Within r2SCAN+U+rVV10, triclinic K3Fe2Br8 (P-1) is found to have an iron electric field gradient (Vzz) of 10.6 ×10²¹ V/m² and a η of the EFG at Fe of 0.11.
La2NiGe (Pnma) was studied in r²SCAN, where its interband ε2 at 0.5 eV equals 39, its interband ε2 at 0.75 eV equals 34, its interband ε2 at 1 eV equals 32, its interband ε2 at 1.25 eV equals 29, its interband ε2 at 1.5 eV equals 24 and its interband ε2 at 2 eV equals 18.
Within r²SCAN, Fe2Pd3Cu3 (Immm) is found to have a Fe 3d partial density of states at the Fermi level per eV per Fe atom of 0.78, a Pd 4d partial density of states at the Fermi level per eV per Pd atom of 0.30 and a Cu 3d partial density of states at the Fermi level per eV per Cu atom of 0.16.
Within r2SCAN+U+rVV10, trigonal MgCo(OH)2Cl2 (P3m1) is found to have a Co quadrupolar coupling constant CQ (absolute value) of 84.9 MHz and a highest pure quadrupole resonance frequency of cobalt of 18.2 MHz.
Within r2SCAN+rVV10, monoclinic K3Ba2NpS6 (C2/m) is found to have an electron effective mass of 6.70 m_e.
Within r2SCAN+rVV10, orthorhombic Sr3CrAs3 (Cmce) is found to have a formation energy of -1.10 eV per atom.
Within r²SCAN, tetragonal ScIn4 (I4/m) (remark: elastically unstable) is found to have an elastic tensor component C16 of -3.2 GPa.
SrSc4Si5O17 (P21/m) was studied in r²SCAN, where its ∂Eg/∂p equals 34.0 meV/GPa, its calculated slope of Eg versus the natural logarithm of volume equals -4.57 eV, its calculated derivative of the smallest direct gap with respect to ln V equals -4.28 eV and its bulk modulus B equals 135 GPa.